## Na2LiBe2F7 in P-421m
DFT (r2SCAN) results
calculated band gap: 8.03 eV

## tetragonal BeGa2Se4 (beryllium gallium selenide) in I-42m, no. 121
DFT (r2SCAN) results
net magnetic moment: 0.00 μB per atom

## Mg2Pt5Zn3 in Cmmm
DFT (r2SCAN) results
formation energy: -0.76 eV per atom

## hexagonal CaH2 (calcium hydride) in P6_3/mmc, no. 194
HSE06+D3 results
formation energy: -0.43 eV per atom
experimental value: CaH2 (Pnma): formation enthalpy -44.5 kcal/mol (298 K)